[r²SCAN] Bi2NiZr6 in P-62m, No. 189: calculated density = 8.53 g cm⁻³, energy relative to competing phases = -55 meV atom⁻¹, cohesive energy of the solid = 5.26 eV per atom, DOS at the Fermi level = 0.72 per eV per atom
[r²SCAN] AgO6RbTa2 in R3m, No. 160: total (electronic + ionic) dielectric constant = 180
[r²SCAN] HgZn3 in P63/mmc: magnetization M = 0.0 μB per atom
[HSE06] Ac3Cu3Sb4 in I-43d, No. 220: calculated VBM–CBM gap = 0.7 eV
[r²SCAN] BaVN2 in Cmce: magnetization M = 0.0 μB per atom
[HSE06] C2F3KO3 in Cm, No. 8: calculated VBM–CBM gap = 7.9 eV
[r²SCAN] BeIn2MgTe5 in P3m1, No. 156: magnetization M = 0.0 μB per atom
[r2SCAN+rVV10, for one domain at 0 K] BeInO4P in Pna21, No. 33: magnitude of the longitudinal piezoelectric coefficient d33 along c = 7.4 pC/N